Computed values

PET-MAD-S 1.6 (machine-learned potential) run on tetragonal HfZrZnIn [I4/mmm], at p = 15 GPa finished: atomic volume = 17.5 Å³/atom
optB88-vdW run on orthorhombic NiSi [Pmmn], lattice parameters set to NiAl values finished: near-Fermi-level density of states (DOS, window half-width ≈ 0.2 eV) = 0.281 states/eV per atom, average Fermi velocity = 4.542 10⁵ m/s
DFT (PBEsol) run on trigonal SrGe2S3 [P-3m1] finished: atomic volume = 21.7 Å³/atom
PBEsol+DMFT run on orthorhombic LaCo2Si2 [Fmmm] finished: largest lasting magnetic moment of any d shell in the paramagnetic regime = 0.191 μ_B, largest instantaneous d-shell moment m_inst = 1.394 μ_B, ratio of the quasiparticle effective mass to the band mass = 1.274
PET-OMat-S (machine-learned potential) run on tetragonal Y3RhZn2 [P4/mmm] finished: minimum optical phonon frequency ω_min at the Γ point (imaginary modes negative) = 62.38 cm^-1
r2SCAN meta-GGA run on tetragonal PoAlGaS4 [I-4] finished: lattice parameter a = 7.546 Å, c lattice constant = 6.104 Å, D_calc = 4.146 g/cc, average nearest-neighbour interatomic distance = 2.349 Å
HSE06 hybrid DFT run on tetragonal LuAu4 [I4/mmm] finished: minimum optical phonon frequency ω_min at the Γ point (imaginary modes negative) = -37.77 cm^-1
DFT (PBEsol) run on tetragonal SiW [P4/nmm] finished: near-Fermi-level density of states (DOS, window half-width ≈ 0.2 eV) = 0.229 states/eV per atom, average Fermi velocity = 4.890 10⁵ m/s, polarization-averaged intraband plasma energy = 3.356 eV, in-plane Drude plasma frequency = 3.342 eV, Drude plasma frequency for light polarized along c = 3.385 eV, ρ × λ (directional average) = 25.81 10⁻¹⁶ Ω m²
DD-r²SCANH+SOC run on CaIn2O4 [Fd-3m] finished: calculated band gap Eg = 4.76 eV; vs measured: CaIn2O4 (Pnma): band gap = 3.2 eV (powder, approximate, RuO2-loaded photocatalyst)
DFT (PBEsol) run on orthorhombic YZn2Al [Amm2] (remark: without LO-TO splitting) finished: highest optical phonon frequency at Γ = 363 cm^-1
HSE06 hybrid DFT run on orthorhombic ordered BaS0.2Se0.8 [Immm] finished: calculated direct band gap = 2.969 eV
LDA (VWN) run on rhombohedral Sc2C [R-3m] finished: calculated band gap Eg = 0.00 eV
DFT (PBEsol) run on tetragonal CaMgAg [I4mm] finished: average Fermi velocity = 5.540 10⁵ m/s, GH = 20.43 GPa, Hill Young's modulus EH = 52.52 GPa, C11 = 61.21 GPa, C12 = 33.57 GPa, C13 = 32.85 GPa
r2SCAN meta-GGA run on ZrTiBSe [P-6m2] finished: phonon-induced electrical resistivity parallel to the basal plane at 300 K = 24.36 μΩ cm, phonon resistivity ρph parallel to c at T = 300 K = 134.7 μΩ cm, electron-phonon coupling strength λ = 0.383, electron mean free path at 300 K = 4.688 nm
HSE06 hybrid DFT run on tetragonal Rh3In [I4/mmm] (remark: doubtful: it includes the strain energy of another functional's geometry) finished: heat of formation = -0.31 eV atom⁻¹
DFT (PBEsol) run on orthorhombic WNbCSi [Pmm2] finished: heat of formation = -0.11 eV atom⁻¹
PET-MAD-S 1.6 (machine-learned potential) run on orthorhombic MgPd5 [Cmmm], +2.4% (001) biaxial strain finished: atomic volume = 15.2 Å³/atom
DFT (PBEsol) run on trigonal InCdGaF6 [P312], +1.2% (0001) biaxial strain finished: atomic volume = 17.0 Å³/atom
MACE-MPA-0 (machine-learned potential) run on Sr3CaAu [Pm-3m] finished: minimum optical phonon frequency ω_min at the Γ point (imaginary modes negative) = 42.43 cm^-1
r2SCAN meta-GGA run on tetragonal ScGeS [P4/nmm] finished: D_calc = 4.558 g/cc, average nearest-neighbour interatomic distance = 2.609 Å, lattice parameter a = 3.609 Å, c lattice constant = 8.373 Å, average of the 9 shortest interatomic distances from the Sc site = 2.843 Å
DFT-LDA run on orthorhombic Ti2PdSi2 [Immm] finished: heat of formation = -0.81 eV atom⁻¹
MS1 run on VFeO3 [R3] finished: near-Fermi-level density of states (DOS, window half-width ≈ 0.2 eV) = 0.366 states/eV per atom, DOS spin polarization near EF = 95.03 %, highest spin magnetic moment among all atomic sites = 3.805 μ_B
DFT (PBEsol) run on tetragonal Cu2ZnGeTe4 [I-4], +1% (110) biaxial strain finished: minimum optical phonon frequency ω_min at the Γ point (imaginary modes negative) = 54.38 cm^-1
r2SCAN meta-GGA run on tetragonal Al4ZnGa [P4/mmm] finished: calculated band gap Eg = 0.00 eV
DFT (PBEsol) run on tetragonal Mg6ZnO7 [I4/mmm], +2.4% (110) biaxial strain finished: minimum optical phonon frequency ω_min at the Γ point (imaginary modes negative) = 100.1 cm^-1, directionally averaged lattice thermal conductivity κL at 300 K = 14.50 W/mK, κL perpendicular to c at 300 K = 17.41 W/mK, average κL at 300 K (isotopically pure) = 15.01 W/mK
B1WC run on Cs2HgPo2 [C2/m], +1% uniaxial strain along [001] finished: calculated band gap Eg = 1.55 eV
PET-OMat-S (machine-learned potential) run on trigonal NiRu3Cu8 [P-3m1] finished: GH = 66.88 GPa, Hill Young's modulus EH = 177.6 GPa, C11 = 296.4 GPa, C12 = 136.5 GPa, C13 = 97.45 GPa, C33 = 292.2 GPa
HSE06 hybrid DFT run on rhombohedral In7P2As2Sb3 [R3m], under uniaxial strain of -2.4% in the [0001] direction finished: atomic volume = 30.0 Å³/atom
TM run on monoclinic BeCdHgTe3 [Cm] finished: atomic volume = 29.7 Å³/atom
DFT (PBEsol) run on orthorhombic ScMoN3 [Ama2] (remark: without LO-TO splitting) finished: highest optical phonon frequency at Γ = 903 cm^-1
PET-OMat-S (machine-learned potential) run on trigonal Nb2CuCS2 [P3m1], -1.5% biaxial strain parallel to (11-20), zero out-of-plane strain finished: strain energy = 8.028 meV atom⁻¹, avg. in-plane stress (+ = tension) = -5.925 GPa
r2SCAN meta-GGA run on cubic Nb3WO8 [Pm-3m], under uniaxial strain of +0.8% in the [111] direction finished: near-Fermi-level density of states (DOS, window half-width ≈ 0.4 eV) = 1.091 states/eV per atom, strain energy = 0.210 meV atom⁻¹, uniaxial stress (tension positive) = 1.076 GPa